Calculated properties

PET-OMAD-S (machine-learned potential) gives ordered BaS0.25Se0.75 (space group P4/mmm, tetragonal) a bulk modulus of 40 GPa.
DFT-HSE06 gives YCu3P (space group I4mm, tetragonal) a bulk modulus of 109 GPa.
DFT-PBEsol gives Sr2YScNi4Zn2 (space group C222, orthorhombic) a bulk modulus of 72 GPa.
rVV10 gives CrFeSe2 (space group P-4m2, tetragonal) (remark: not the ground state) a bulk modulus of 43 GPa.
DFT-HSE06 gives Co2AlGe (space group P4/mmm, tetragonal) a bulk modulus of 179 GPa.
DFT-PBEsol predicts that Cs2Ag2TiS4 (space group C222, orthorhombic) has a bulk modulus of 28 GPa.
DFT-PBEsol gives SnGe2SiS8 (space group P-4) a bulk modulus of 20 GPa.
DFT-PBEsol gives Nb3VNi4 (space group I4mm, tetragonal) a bulk modulus of 211 GPa.
DFT-PBEsol predicts that LiBa2CuAs2 (space group P-6m2, hexagonal) has a bulk modulus of 48 GPa.
EAM (force field) gives Ti2TaMo3 (space group Cmmm, orthorhombic) a bulk modulus of 193 GPa.
rVV10 predicts that NbTiS3Te (space group P3m1) has a bulk modulus of 44 GPa.
DFT-PBEsol predicts that Ba2SrAs2 (space group P-3m1, trigonal) has a bulk modulus of 34 GPa.
DFT-HSE06 predicts that TiNbC2 (space group P-6m2, hexagonal) has a bulk modulus of 239 GPa.
Stillinger-Weber (force field) predicts that CdZn4S4Se (space group R3m) has a bulk modulus of 82 GPa.
PET-OMat-S (machine-learned potential) predicts that BaHBr2 (space group P2/m) has a bulk modulus of 23 GPa.
PET-OMat-S (machine-learned potential) predicts that FePtCu2 (space group P4mm) has a bulk modulus of 161 GPa.
PET-OMAD-S (machine-learned potential) gives CuCdGaS3 (space group Cm, monoclinic) a bulk modulus of 73 GPa.
PET-OMAD-S (machine-learned potential) gives SnSi2 (space group I-4m2, tetragonal) a bulk modulus of 66 GPa.
PET-OMat-S (machine-learned potential) gives NiLi3 (space group P4/mmm) a bulk modulus of 30 GPa.
DFT-PBEsol predicts that Al4TeS5 (space group P1) has a bulk modulus of 37 GPa.
PET-MAD-S 1.6 (machine-learned potential) predicts that TiMoSi (space group Ima2) has a bulk modulus of 167 GPa.
DFT-HSE06 predicts that YTi2Ru3 (space group P4/mmm, tetragonal) has a bulk modulus of 191 GPa.
PET-OMAD-S (machine-learned potential) gives TiIrRhCu (space group Pmmm, orthorhombic) a bulk modulus of 223 GPa.
optB88-vdW gives HfTeH2 (space group R3m) a bulk modulus of 93 GPa.
DFT-PBEsol predicts that Ir2RhCu (space group Pmm2) has a bulk modulus of 302 GPa.
DFT-PBEsol predicts that Y3Ag2In (space group P4/mmm) has a bulk modulus of 72 GPa.
DFT-PBEsol gives CaMgPd2Al2 (space group P-3m1, trigonal) a bulk modulus of 65 GPa.
DFT-HSE06 gives Ba2N2Te (space group C2/m) a bulk modulus of 37 GPa.
PET-OMat-S (machine-learned potential) gives HfMoZrCN2 (space group Cmcm, orthorhombic) a bulk modulus of 254 GPa.
DFT-PBEsol predicts that ScPdAg (space group P63/mmc, hexagonal) has a bulk modulus of 119 GPa.
DFT-PBEsol predicts that Ta2CrRu (space group P4/mmm, tetragonal) has a bulk modulus of 262 GPa.
rVV10 predicts that CdGe2Br6 (space group C2/m, monoclinic) has a bulk modulus of 21 GPa.